[PBEsol] Y3Rh2AgIn3 (P-62m, No. 189): DOS within ~0.4 eV of E_F = 0.596 states/eV per atom
[r²SCAN+SOC] SrAuZn3 (I4mm, No. 107), neutral interstitial B, calculated in a cell of 25 atoms: DOS within ~0.4 eV of E_F = 0.420 states/eV per atom
[r²SCAN-L] Pd3PtSn8 (Pm-3m, No. 221) (remark: doubtful): DOS within ~0.4 eV of E_F = 0.407 states/eV per atom
[PBEsol] W2RuPt (I4/mmm), neutral Pt-on-W antisite, 32-atom cell: DOS within ~0.4 eV of E_F = 0.536 states/eV per atom
[SCAN+rVV10] Au7Zn (Fm-3m, No. 225): DOS within ~0.4 eV of E_F = 0.304 states/eV per atom
[optB88-vdW] RuIrO4 (Cmmm, No. 65), neutral missing O atom (next to 2 Ir and 1 Ru), calculated in a cell of 24 atoms: DOS within ~0.4 eV of E_F = 0.539 states/eV per atom
[r²SCAN+SOC] Sc6Sn2O (Fm-3m, No. 225), neutral missing Sc atom, calculated in a cell of 36 atoms: DOS within ~0.4 eV of E_F = 1.091 states/eV per atom
[r²SCAN+rVV10] Fr2CuF6 (Fm-3m, No. 225), Zn atom occupying a Cu lattice site, 1 out of 4 (remark: doubtful: the cells may differ in a second way, such as a distortion that only some of them made, so their differences needn't come from the stated change): DOS within ~0.4 eV of E_F = 0.263 states/eV per atom, near-E_F spin polarization = 95.86 %